Q: What does SevenNet-0 (machine-learned potential) give for Ca₂HfZrGe₂O₁₀ in No. 2?
A: The enthalpy of formation is -2.8 eV atom⁻¹.

Q: What does PBEsol give for TiTa2Nb5 in I4/mmm (remark: without LO-TO splitting)?
A: The highest optical phonon frequency at Γ is 214 cm^-1.

Task: estimate the r²SCAN result for Rh₂CuIn₃ in No. 65.
Answer: enthalpy of formation -0.3 eV atom⁻¹

Q: What does r²SCAN give for SnGe4Se6 in C2/m?
A: The density is 5.408 g/cc, the mean nearest-neighbor separation is 2.629 Å, the lattice parameter a is 6.907 Å, the unit cell dimension b is 11.91 Å, the lattice parameter c is 6.925 Å and the β (conventional cell) is 107.9 deg.

Task: estimate the PBEsol result for Lu2WO6 in I-42m.
Answer: me* 2.31 m_0

Q: What does r²SCAN give for scheelite-type SrWO₄ (under uniaxial strain of -1.5% in the [110] direction)?
A: The strain energy per atom is 1.150 meV atom⁻¹ and the uniaxial tensile stress (negative in compression) is -1.672 GPa.

Task: estimate the SevenNet-l3i5 (machine-learned potential) result for ScIn₃AlN₅ in No. 160.
Answer: bulk elastic modulus 136 GPa

Task: estimate the optB86b-vdW result for LaLuSbTe in R3m.
Answer: enthalpy of formation -1.3 eV atom⁻¹